| Compound | Symmetry | System | Theory | Remark | Result |
|---|---|---|---|---|---|
| tetra-auricupride (AuCu) | - | (101) slab, 6.6 Å thick film | HSE | - | density of states within about 0.2 eV of the Fermi level 0.258 states/eV per atom |
| MgY2Se3 | - | (001) thin film, slab thickness of about 9 Å, indexed in the ordered cell, Y atoms nearest the surface replaced with Dy | LDA | - | density of states within about 0.2 eV of the Fermi level 5.901 states/eV per atom; spin polarisation near the Fermi level -93.76 %; largest spin moment on one atom 4.433 μB |
| Ca3Zn2Ga(110) slab | #123 | 10.2 Å thick film | N12 | doubtful | density of states within about 0.2 eV of the Fermi level 0.622 states/eV per atom |
| MoIr2Al(110) slab | #123 | 4.0 Å thick film | r²SCAN | - | density of states within about 0.2 eV of the Fermi level 0.881 states/eV per atom |
| PtIn5(100) slab | #140 | 3.5 Å thick film | rev-vdW-DF2 | - | density of states within about 0.2 eV of the Fermi level 0.585 states/eV per atom |
| Au3In2Sn(010) slab | #11 | 7.7 Å thick film | rev-vdW-DF2 | doubtful | density of states within about 0.2 eV of the Fermi level 0.425 states/eV per atom |
| IrPt3 | #221 | - | r²SCAN | - | density of states within about 0.2 eV of the Fermi level 1.401 states/eV per atom; mean Fermi velocity 3.959 10⁵ m/s |
| V2TaNbO8(010) slab | #71 | 9.8 Å thick film | HSE | doubtful: the run may have ended in a false, metastable or unconverged electronic or spin state | density of states within about 0.2 eV of the Fermi level 0.074 states/eV per atom; spin polarisation near the Fermi level 99.96 % |
| Ta4TiC5 | #71 | - | N12 | - | density of states within about 0.2 eV of the Fermi level 0.305 states/eV per atom |
| Ti4Rh5Al(110) slab | #123 | 4.1 Å thick film | BEEF-vdW | - | density of states within about 0.2 eV of the Fermi level 0.894 states/eV per atom |
| Pd2Si(311) slab | #225 | 11.9 Å thick film | HSE | - | density of states within about 0.2 eV of the Fermi level 0.250 states/eV per atom |
| Y2Pd2Al | #127 | - | GGA-PBEsol | - | density of states within about 0.2 eV of the Fermi level 0.659 states/eV per atom |
| IrNi5Zn6(010) slab | #65 | 12.2 Å thick film | GGA-PBEsol | - | density of states within about 0.2 eV of the Fermi level 0.442 states/eV per atom |
| Ti5WRu6 | Immm | (001) surface, 19.4 Å film | LDA | - | density of states within about 0.2 eV of the Fermi level 0.620 states/eV per atom |
| CaNiGa2(001) slab | #63 | 13.8 Å thick film | HSE | - | density of states within about 0.2 eV of the Fermi level 0.432 states/eV per atom |
| Ca2LaAg2Ge2 | - | (11-20) thin film, slab thickness of about 11 Å, indexed in the ordered cell, Ag atoms nearest the surface replaced with Cu | GGA-PBEsol | - | density of states within about 0.2 eV of the Fermi level 0.484 states/eV per atom |
| stannite Cu2FeSnS4(100) slab | - | 5.4 Å thick film | HSE | not the ground state | density of states within about 0.2 eV of the Fermi level 0.085 states/eV per atom; spin polarisation near the Fermi level 99.64 %; largest spin moment on one atom 3.418 μB |
| Y2PtAg(110) slab | #123 | 9.9 Å thick film | SCAN+rVV10 | doubtful | density of states within about 0.2 eV of the Fermi level 0.716 states/eV per atom |
| Au2Ag3(001) slab | #12 | 13.6 Å thick film | GGA-PBEsol | - | density of states within about 0.2 eV of the Fermi level 0.271 states/eV per atom |
| ZrPtSi2 | Cmcm | (001) surface, 7.8 Å film | r2SCAN+SOC | - | density of states within about 0.2 eV of the Fermi level 0.490 states/eV per atom |
| TiCo2Sn | P4/mmm | (110) surface, 8.7 Å film | GGA-PBEsol | - | density of states within about 0.2 eV of the Fermi level 0.813 states/eV per atom; spin polarisation near the Fermi level 4.35 % |
| Pt(110) slab | #139 | 21.3 Å thick film | OFR2 | - | density of states within about 0.2 eV of the Fermi level 1.204 states/eV per atom |
| YWO4(010) slab | #65 | 6.9 Å thick film | HSE | - | density of states within about 0.2 eV of the Fermi level 0.430 states/eV per atom |
| CoCu2Al4 | C2/m | (110) surface, 7.9 Å film | LDA | - | density of states within about 0.2 eV of the Fermi level 0.534 states/eV per atom |